First-principles data

Formula & Space group & Case & Theory & Result \\
\hline
BaZn2MgSi2O8 & P-3 & - & HSE06 & lowest zone-center optical phonon frequency (negative if imaginary) 106.0 cm⁻¹ \\
orthorhombic zirconium molybdate & - & -1% uniaxial deformation along [001] & r2SCAN & lowest zone-center optical phonon frequency (negative if imaginary) 30.85 cm⁻¹; average electronic part of the relative permittivity 3.469; n∞ (orientational average) 1.863 \\
B2Al4AsSb5 & P3m1 & - & PET-OMAD-S (machine-learned potential) & lowest zone-center optical phonon frequency (negative if imaginary) 29.90 cm⁻¹ \\
AgCuHgSnTe4 & I-4 & at 4 GPa & PBEsol & lowest zone-center optical phonon frequency (negative if imaginary) 13.73 cm⁻¹ \\